Compound	Symmetry	Case	Theory	Remark	Isotropic component of the aluminum-27 hyperfine interaction [MHz]	²⁷Al anisotropic hyperfine constant b (A∥ = a + 2b) [MHz]
AlN	-	zirconium at the aluminum position complexed with yttrium at the aluminum position, charge -1, spin 1, about Cs symmetry, nucleus: Al with 4 N at 1.80 to 1.92 Å, 3.23 Å from the atom with the most spin, mean of 2 alike	HSE06	sensitive to the k-mesh; the isotropic part lacks core polarization	9.19	0.60
theta-Al2O3	C2/m	Mg on Al's site next to a vacancy of Al, charge -1, spin 3/2, on the Al site with 4 O at a mean 1.77 Å and the Al site with 6 O at a mean 1.93 Å, about Cs symmetry, nucleus: Al with 6 O at 1.80 to 1.99 Å, part of the defect, 6.25 Å from the atom with the most spin	r2SCAN on HSE06 geometries	the ground state is unsure; the isotropic part lacks core polarization	-5.34	0.22